When an O atom (neighbours Ga at 1.87 Å (which has 3 O), Zn at 1.98 Å (4 O), Zn at 2.01 Å (4 O), Zn at 2.11 Å (6 O); 2.68 Å from the defect) at an O vacancy (charge +1; the missing O was bonded to 1 In, 1 Ga and 1 Zn; nearest metals Ga at 1.7 Å, Zn at 2.1 Å, In at 2.2 Å, Zn at 2.8 Å and Zn at 3.0 Å) in InGaZnO4 in the amorphous state is calculated with LAK on r2SCAN geometries (remark: a learned potential made the glass; this form is never the stable one in HSE06), the s-projected atomic spin population (PAW sphere) is 0.004 electrons and the p-orbital spin population in the atom's PAW sphere is 0.051 electrons. We ran LAK on r2SCAN geometries on a Ga atom (neighbours O at 1.81, 1.82, 1.84 and 1.92 Å; nearest metal Ga at 2.95 Å; 2.69 Å from the defect) at an O vacancy holding two H (charge +1; as unbonded H and H on metal; the missing O was bonded to 3 Ga; nearest metals Ga at 1.7 Å, Ga at 2.1 Å, Ga at 2.5 Å, Ga at 3.0 Å and Ga at 3.4 Å) in amorphous Ga-Zn-O with Ga:Zn = 5:1 (remark: a learned potential made the glass; this form is never the stable one in HSE06) and found that its s-projected atomic spin population (PAW sphere) is -0.002 electrons, its p-orbital spin population in the atom's PAW sphere is -0.004 electrons and its atomic d spin population ρd within the PAW radius is -0.001 electrons. When an O atom (neighbours Ga at 1.78 Å (which has 3 O), Ga at 1.91 Å (4 O), Ga at 2.11 Å (5 O); 2.77 Å from the defect) at an O vacancy holding two H (charge +1; as H2; the missing O was bonded to 1 In and 2 Ga; nearest metals Ga at 1.9 Å, Ga at 2.2 Å, In at 2.4 Å, Ga at 3.3 Å and Ga at 3.6 Å) in amorphous In-Ga-O with In:Ga = 1:5 is calculated with LAK on r2SCAN geometries (remark: a learned potential made the glass; this form is never the stable one in HSE06), the s-projected atomic spin population (PAW sphere) is 0.002 electrons and the p-orbital spin population in the atom's PAW sphere is 0.030 electrons. We ran LAK on r2SCAN geometries on a Zn atom (neighbours O at 1.94, 1.94, 1.99 and 2.14 Å; nearest metal Ga at 2.80 Å; 3.04 Å from the defect) at an O vacancy holding one H (charge 0; as H on metal; the missing O was bonded to 1 Ga and 2 Zn; nearest metals Ga at 1.8 Å, Zn at 1.9 Å, Zn at 2.1 Å, Zn at 3.0 Å and Ga at 3.4 Å) in amorphous Ga-Zn-O with Ga:Zn = 1:2 (remark: a learned potential made the glass; this form is never the stable one in HSE06) and found that its s-projected atomic spin population (PAW sphere) is 0.002 electrons, its p-orbital spin population in the atom's PAW sphere is 0.003 electrons and its atomic d spin population ρd within the PAW radius is 0.002 electrons. When an O atom (neighbours Ga at 1.91 Å (which has 5 O), In at 2.15 Å (5 O), In at 2.20 Å (5 O), In at 2.51 Å (6 O); 2.63 Å from the defect) at an O vacancy (charge +1; the missing O was bonded to 3 In and 1 Ga; nearest metals In at 2.1 Å, In at 2.1 Å, Ga at 2.4 Å, In at 2.6 Å and In at 3.6 Å) in amorphous In-Ga oxide (In:Ga = 3:1) is calculated with LAK on r2SCAN geometries (remark: a learned potential made the glass; it may ionize in a larger cell; this form is never the stable one in HSE06), the s-projected atomic spin population (PAW sphere) is 0.005 electrons and the p-orbital spin population in the atom's PAW sphere is 0.043 electrons. We ran HSE06 on r2SCAN geometries on an H atom (neighbours Zn at 1.64 Å (which has 3 O), Zn at 1.68 Å (3 O); nearest O at 2.85 and 2.92 Å) at an O vacancy holding two H (charge +1; as two H on metals; the missing O was bonded to 4 Zn; nearest metals Zn at 1.8 Å, Zn at 2.1 Å, Zn at 2.5 Å, Zn at 2.8 Å and Ga at 3.4 Å) in amorphous InGaZnO_x (In/Ga/Zn molar ratio 1/3/6) (remark: a learned potential made the glass; the structure isn't a minimum in HSE06; this form is never the stable one in HSE06) and found that its s-projected atomic spin population (PAW sphere) is 0.001 electrons. We ran LAK on r2SCAN geometries on an H atom (neighbours Zn at 1.70 Å (which has 3 O), In at 2.04 Å (4 O); nearest O at 2.66 and 2.71 Å) at an O vacancy holding one H (charge 0; as H on metal; the missing O was bonded to 1 In, 1 Ga and 1 Zn; nearest metals Ga at 1.7 Å, In at 1.8 Å, Zn at 2.1 Å, Ga at 3.5 Å and Zn at 3.6 Å) in amorphous InGaZnO_x (In/Ga/Zn molar ratio 1/4/1) (remark: a learned potential made the glass; it may ionize in a larger cell; this form is never the stable one in HSE06) and found that its s-projected atomic spin population (PAW sphere) is 0.071 electrons. When a Ga atom (neighbours O at 1.84, 1.88, 1.92 and 1.99 Å; nearest metal Ga at 2.72 Å; 1.82 Å from the defect) at an O vacancy holding one H (charge 0; as H on metal; the missing O was bonded to 3 Ga; nearest metals Ga at 1.8 Å, Ga at 1.8 Å, Ga at 2.5 Å, Ga at 3.1 Å and Ga at 3.4 Å) in Ga2O3 in the amorphous state is calculated with HSE06 on r2SCAN geometries (remark: a learned potential made the glass; this form is never the stable one in HSE06), the s-projected atomic spin population (PAW sphere) is 0.018 electrons, the p-orbital spin population in the atom's PAW sphere is 0.027 electrons and the atomic d spin population ρd within the PAW radius is 0.011 electrons. We ran HSE06 on r2SCAN geometries on a Ga atom (neighbours O at 1.83, 1.84, 1.85 and 1.87 Å; nearest metal Ga at 3.04 Å; 4.5 Å from the defect) at an O vacancy (charge +1; the missing O was bonded to 2 In and 1 Ga; nearest metals In at 1.6 Å, In at 2.3 Å, Ga at 2.8 Å, Zn at 3.3 Å and Ga at 3.4 Å) in amorphous In-Ga-Zn oxide (In:Ga:Zn = 1:3:2) (remark: a learned potential made the glass; this form is never the stable one in HSE06) and found that its s-projected atomic spin population (PAW sphere) is 0.003 electrons, its p-orbital spin population in the atom's PAW sphere is 0.003 electrons and its atomic d spin population ρd within the PAW radius is 0.001 electrons. When an In atom (neighbours O at 2.06, 2.12, 2.15, 2.18 and 2.57 Å; nearest metal Ga at 3.08 Å; 2.17 Å from the defect) at an O vacancy (charge +1; the missing O was bonded to 3 In; nearest metals In at 1.9 Å, In at 2.2 Å, In at 2.3 Å, Ga at 3.0 Å and Zn at 3.1 Å) in amorphous In-Ga-Zn oxide (In:Ga:Zn = 4:2:3) is calculated with HSE06 on r2SCAN geometries (remark: a learned potential made the glass; it may ionize in a larger cell; this form is never the stable one in HSE06), the s-projected atomic spin population (PAW sphere) is 0.024 electrons, the p-orbital spin population in the atom's PAW sphere is 0.017 electrons and the atomic d spin population ρd within the PAW radius is 0.005 electrons. When an O atom (neighbours Zn at 1.93 Å (which has 3 O), Zn at 2.00 Å (4 O), Zn at 2.01 Å (4 O), Zn at 2.01 Å (4 O); 2.21 Å from the defect) at an O vacancy (charge +1; the missing O was bonded to 1 In and 3 Zn; nearest metals In at 1.6 Å, Zn at 2.0 Å, Zn at 2.2 Å, Zn at 2.6 Å and Zn at 3.0 Å) in amorphous InGaZnO_x (In/Ga/Zn molar ratio 5/1/6) is calculated with LAK on r2SCAN geometries (remark: a learned potential made the glass; this form is never the stable one in HSE06), the s-projected atomic spin population (PAW sphere) is 0.007 electrons and the p-orbital spin population in the atom's PAW sphere is 0.057 electrons. When a Ga atom (neighbours O at 1.89, 1.90 and 1.93 Å; nearest metal Ga at 2.88 Å; 1.68 Å from the defect) with the most spin in its sphere at an O vacancy (charge +1; the missing O was bonded to 2 Ga and 1 Zn; nearest metals Ga at 1.7 Å, Zn at 2.0 Å, Ga at 2.6 Å, Zn at 3.4 Å and Ga at 3.5 Å) in amorphous In-Ga-Zn oxide (In:Ga:Zn = 1:2:1) is calculated with LAK on r2SCAN geometries (remark: a learned potential made the glass; this form is never the stable one in HSE06), the s-projected atomic spin population (PAW sphere) is 0.176 electrons, the p-orbital spin population in the atom's PAW sphere is 0.130 electrons and the atomic d spin population ρd within the PAW radius is -0.002 electrons.